{"formula": "TbH₂ (terbium dihydride)", "sg": "#225", "xc": "LDA (VWN)", "remark": "not the ground state; doubtful: the cells may differ in a second way, such as a distortion that only some of them made, so their differences needn't come from the stated change", "electronic density of states near the Fermi level (within about 0.2 eV) [states/eV per atom]": 3.850}
{"formula": "rock-salt lanthanum antimonide", "sg": "#225", "case": "-1% biaxial strain in the (001) plane", "xc": "vdW-DF2", "remark": "doubtful", "electronic density of states near the Fermi level (within about 0.2 eV) [states/eV per atom]": 0.101}